Simulation summary

With r²SCAN on HSE06 geometries, we obtain for an arsenic–sulfur defect pair ($\mathrm{As_{Si}}$–$\mathrm{S_{O}}$) in alpha-quartz silicon(IV) oxide (charge 0, spin 1/2, about C1 symmetry, nucleus: O with 2 Si at 1.62 Å, 2.94 Å from the atom with the most spin) a quadrupole coupling eQVzz/h of ¹⁷O of -5.43 MHz and a net spin on the atom (in its Voronoi cell) of 0.014 electrons.
Calculations on a phosphorus–phosphorus defect pair ($\mathrm{P_{Ge}}$–$\mathrm{P_{Ge}}$) in Ge (germanium) (total magnetic moment 1 μB for q = +1 and 0 μB for q = 0) with DD-r²SCAN (remark: the pair isn't bound at some charges; such values missed their lab check) yield a relaxation energy (charge +1, from the geometry of charge 0) of 0.16 eV, a Huang Rhys factor (charge +1, from the geometry of charge 0) of 11, an effective phonon energy (charge +1, along the +1/0 configuration coordinate) of 15 meV, a relaxation energy (charge 0, from the geometry of charge +1) of 0.15 eV, a Huang Rhys factor (charge 0, from the geometry of charge +1) of 9.9 and an effective phonon energy (charge 0, along the +1/0 configuration coordinate) of 15 meV.